Computed values

Zn3Mg6Sr (space group P21/m) | r²SCAN+rVV10 | modulus of rigidity: 24 GPa | Young modulus: 60 GPa
B19 IrW | DFT-r2SCAN | modulus of rigidity: 195 GPa | Young modulus: 496 GPa